Calculated properties

According to PET-OMat-S (machine-learned potential), Ca4GaP (P4/mmm) has a compression modulus of 33 GPa.
According to HSE06+D3(BJ), Al4Se3S3 (Cm) has a compression modulus of 48 GPa.
According to PBEsol, RhCoPt2 (R-3m) has a compression modulus of 270 GPa.
According to PBEsol, Al3PAs2 (#5) has a compression modulus of 77 GPa.
According to r2SCAN, Ti5Re3 (#25) has a compression modulus of 182 GPa.
At the r2SCAN level, AuAlSeS (#8) shows a compression modulus of 78 GPa.
At the PBEsol level, Y5Sc4In4 (#87) shows a compression modulus of 57 GPa.
According to SevenNet-l3i5+D3(BJ) (machine-learned potential), Cd5SeS2Te2 (#8) has a compression modulus of 47 GPa.
At the HSE06 level, Cs3Bi3S3TeSe2 (#8) shows a compression modulus of 26 GPa.
At the PBEsol level, LiAg2Cl3 (#139) shows a compression modulus of 49 GPa.
According to MACE-MPA-0 (machine-learned potential), ordered In0.75Ga0.25As (#221) has a compression modulus of 66 GPa.
According to r2SCAN, Cu4Sn3Pb5 (#215) has a compression modulus of 60 GPa.
At the PET-OMat-S+D3(BJ) (machine-learned potential) level, InAl4As3Sb2 (Cm) shows a compression modulus of 61 GPa.
At the PBEsol level, MgCd2ZnS4 (#160) shows a compression modulus of 63 GPa.
At the PBEsol level, Zn3SiGe2P6 (#5) shows a compression modulus of 87 GPa.
According to PBEsol, Ti5Si3O (P63/mcm) has a compression modulus of 175 GPa.